First-principles data

Task: estimate the HSE06 on r²SCAN geometries result for an In atom (bonded to 6 O; to 5 O without the defect; 3.59 Å from the defect) at interstitial H (charge -1; as a hydroxyl; nearest metals Ga at 2.4 Å, Zn at 2.5 Å, Ga at 2.5 Å, Zn at 2.7 Å and Zn at 2.8 Å) in melt-quenched amorphous InGaZnO4 (quench rate 3 K/ps) (remark: such values missed their lab check, which had only other elements; a learned potential made the glass; it may ionize in a larger cell; metals trap two of the electrons, and in HSE06 such forms are almost never as stable as charge +1; includes a lasting rearrangement of the glass).
Answer: ¹¹⁵In quadrupolar coupling constant C_Q -373 MHz